Computed values

Q: What does r²SCAN+rVV10 give for PdCl2 (space group P-1, No. 2)?
A: The mass per unit volume is 4.38 g/cc and the cohesive energy per atom is 3.04 eV/atom.
When PdCl2 (phase not stated) is measured, the density is 4 g/cm³ (291 K) and the cohesive energy is 2.83 eV per atom (heats of formation).